DFT results

We ran PET-OMat-S (machine-learned potential) on lead at the tin position in In₃Sn (P4/mmm) (1 out of 8) (remark: doubtful) and found that its substitution energy is 0.00 eV.
When gallium at the mercury position (site 3 of 3) in CdHg₃ZnS₅ (Cm) (1 out of 9) is calculated with PET-MAD-S 1.6+D3(BJ) (machine-learned potential), the substitution energy is -1.29 eV.
When niobium at the zirconium position in Zr₃O (R3̄c) (1 out of 24) is calculated with rev-vdW-DF2 (remark: doubtful: it includes the strain energy of another functional's geometry), the substitution energy is 0.87 eV.
When oxygen at the fluorine position in BaRhF₆ (R3̄m) (1 out of 18) is calculated with SevenNet-l3i5 (machine-learned potential), the substitution energy is 2.05 eV.
We ran r2SCAN+D3(BJ)-ATM on chlorine at the oxygen position in LiBi₃O₄At₂ (C2) (1 out of 12) (remark: doubtful) and found that its substitution energy is 2.54 eV.
We ran hybrid DFT (HSE06) on arsenic at the oxygen position (site 2 of 3) in Ba₆O₅F (C2/m) (1 out of 15) and found that its substitution energy is 3.35 eV.
When lead at the gallium position (next to 3 As and 1 P) in InGa₃PAs₃ (P1) (1 out of 12) is calculated with DFT (r2SCAN) (remark: doubtful), the substitution energy is 1.67 eV.
When selenium at the phosphorus position in Cs₃BP₂ (C2/c) (1 out of 8) is calculated with DFT-PBEsol, the substitution energy is 0.12 eV.